Computed values

Formula	System	Method	Remark	Result
V_O + H near the interface of o-Hf0.5Zr0.5O2(100) on amorphous SiO2	located 5.9 Å inside the orthorhombic Hf0.5Zr0.5O2 layer from interface 1	HSE06	one site in one model; a metastable level; this method missed its lab check	transition level above valence band of orthorhombic Hf0.5Zr0.5O2 (+1/0) 4.89 eV; transition level above valence band of orthorhombic Hf0.5Zr0.5O2 (0/-1) 4.84 eV
O-vacancy defect near the Hf0.5Zr0.5O2(100) (orthorhombic)/Al2O3 (amorphous) interface	0.0 Å deep in a-Al2O3, measured from interface 1	HISS	one site in one model; the same calculation in HSE06 missed its lab check	transition level above valence band of orthorhombic Hf0.5Zr0.5O2 (+1/0) 5.24 eV